Calculated properties

- Rh3Cu/Rh(111) surface (T = 170 °C): RPBE adsorption energies and vibrations in a desorption rate by detailed balance desorption temperature (Td) 499 K
- Pt(111) with a surface layer of Pt3Sn (T = 160 °C, strain = +1.8%): RPBE adsorption energies and vibrations in a desorption rate by detailed balance desorption temperature (Td) 331 K